DFT results

We ran r2SCAN+rVV10//rev-vdW-DF2 on splitting of Ru(PF₃)₅* into Ru(PF₃)₄* and PF₃* on the (0001) face of ruthenium with preadsorbed nitrogen at 3.8 × 10¹⁴ cm⁻² (in-plane cell area 1.59 nm²) (remark: the same calculation in rev-vdW-DF2 missed its lab check on clean surfaces' barriers; the barrier may be too high, as the path starts above the reactants' lowest state; further bonds break past the saddle) and found that its reaction barrier measured from the adsorbed reactant is 0.95 eV and its energy of the activated complex relative to the reactant in the gas phase is 0.02 eV.
When the reaction MoO(CH2CHCH2)* → Mo(CH2CHCH2)* + O* on Mo(110) is calculated with rev-vdW-DF2 (remark: this method missed its lab check), the reaction barrier measured from the adsorbed reactant is 0.87 eV.
When the elementary step SiH₂I₂* + * → SiH₂I* + I* on tetragonal MoSi₂(112) with Si termination is calculated with optB88-vdW//rev-vdW-DF2 (remark: the same calculation in rev-vdW-DF2 missed its lab check), the reaction barrier measured from the adsorbed reactant is 0.23 eV and the energy of the activated complex relative to the reactant in the gas phase is -0.48 eV.
When CHOH(ads) → HCO(ads) + H(ads) on the Rh(111) surface is calculated with RPBE//rev-vdW-DF2, the reaction barrier measured from the adsorbed reactant is 0.51 eV.
We ran optB88-vdW//rev-vdW-DF2 on dissociation of adsorbed cyclo[CH(SiI)CHCHCHCH] into adsorbed Cp and adsorbed SiI on Si-terminated C54-TiSi₂(111) (remark: the same calculation in rev-vdW-DF2 missed its lab check) and found that its reaction barrier measured from the adsorbed reactant is 0.64 eV.
When CH₂CC(O)CCHCHC(ads) → CHCC(O)CCHCHC(ads) + H(ads) on the Ir(111) surface is calculated with r2SCAN+rVV10//rev-vdW-DF2 (remark: the same calculation in rev-vdW-DF2 missed its lab check), the reaction barrier measured from the adsorbed reactant is 0.36 eV.
We ran RPBE//rev-vdW-DF2 on the reaction BN(C(CH3)(NCH(CH3)2))(CH(CH3)2)* → iPr-amd* + B* on Cu(111) (iPr-amd: N,N'-diisopropylacetamidinate) and found that its reaction barrier measured from the adsorbed reactant is 2.48 eV.
We ran r2SCAN+rVV10//rev-vdW-DF2 on the reaction Co(CO)3(NO)* → Co(CO)3* + NO* on Co(0001) (remark: the same calculation in rev-vdW-DF2 missed its lab check; a ligand is bound by another atom than usual; it probably has a faster way to split) and found that its reaction barrier measured from the adsorbed reactant is 0.19 eV.
We ran r2SCAN+rVV10//rev-vdW-DF2 on the reaction CH3F* → CH3* + F* on Si-terminated tetragonal WSi2(112) (remark: the same calculation in rev-vdW-DF2 missed its lab check) and found that its reaction barrier measured from the adsorbed reactant is 0.43 eV and its energy of the activated complex relative to the reactant in the gas phase is 0.20 eV.
We ran RPBE//rev-vdW-DF2 on CHOH(ads) → COH(ads) + H(ads) on the Ni(111) surface and found that its reaction barrier measured from the adsorbed reactant is 0.12 eV.
We ran RPBE//rev-vdW-DF2 on the reaction MoO(NH2)Cl2* → MoO(HCl)(NH)Cl* on Mo/N-terminated β-Mo2N(001) and found that its reaction barrier measured from the adsorbed reactant is 2.48 eV.
When the decomposition of adsorbed Al(acac)I2 to adsorbed Al(acac)I plus one I adatom on the Al/Ni termination of NiAl(110) (acac: acetylacetonate) is calculated with optB88-vdW//rev-vdW-DF2 (remark: the same calculation in rev-vdW-DF2 missed its lab check), the reaction barrier measured from the adsorbed reactant is 0.22 eV and the energy of the activated complex relative to the reactant in the gas phase is -0.87 eV.
We ran r2SCAN+rVV10//rev-vdW-DF2 on dissociation of adsorbed CH₂OH into CHOH* and H* on Al-terminated θ-CuAl₂(001) (remark: the same calculation in rev-vdW-DF2 missed its lab check) and found that its reaction barrier measured from the adsorbed reactant is 1.47 eV.
We ran r2SCAN+rVV10//rev-vdW-DF2 on the surface reaction SiF₂CH₃* → SiFCH₃* + F* on the Si-terminated MnP-type RhSi(011) surface (axes b < a < c) (remark: the same calculation in rev-vdW-DF2 missed its lab check; the saddle has no imaginary mode on a rigid slab) and found that its reaction barrier measured from the adsorbed reactant is 0.04 eV.
When the reaction Sc(acac)2* → Sc(CH3C(O)CHC(CH2)O)(acac)* + H* on Al/Sc-terminated Al3Sc(111) (acac: acetylacetonate) is calculated with RPBE//rev-vdW-DF2, the reaction barrier measured from the adsorbed reactant is 0.30 eV.